Calculated properties

overall reaction Rh(CH2CHCH2)(CO)2 (g) + 4 O2 (g) → Rh (s) + 5 CO2 (g) + 5/2 H2 (g) by CCSD(T) with measured sublimation enthalpies → reaction enthalpy at 298 K -18.35 eV
reaction Ir(C2H4)2Cp(g) + 9 (CH3)2NNH2(g) → Ir(s) + 9 CH3NCH2(g) + 9 HCN(g) + 31/2 H2(g) by ωB97M(2) with measured sublimation enthalpies (remark: the same calculation in ωB97M-V missed its lab check) → reaction enthalpy at 298 K 11.41 eV